Simulation summary

| formula | case | method | remark | result |
|---|---|---|---|---|
| amorphous In-Zn oxide (In:Zn = 1:1) | Zn atom (bonded to 4 O; 3.49 Å from the defect) at an O vacancy (charge +2; the missing O was bonded to 2 In and 2 Zn; nearest metals Zn at 2.4 Å, In at 2.5 Å, Zn at 2.7 Å, In at 2.8 Å and Zn at 2.9 Å) | r²SCAN | such values missed their lab check; a learned potential made the glass; the sign means little, as η is near 1 | quadrupole coupling C_Q of ⁶⁷Zn -15.6 MHz; field-gradient asymmetry η 0.97 |
| amorphous InGaZnO_x (In/Ga/Zn molar ratio 5/1/6) | Zn atom (bonded to 4 O; 3.40 Å from the defect) at interstitial H (charge +1; as a hydroxyl; nearest metals In at 2.4 Å, Zn at 2.5 Å, In at 2.6 Å, In at 2.7 Å and In at 3.0 Å) | LAK on r2SCAN geometries | such values missed their lab check; a learned potential made the glass | quadrupole coupling C_Q of ⁶⁷Zn 28.9 MHz |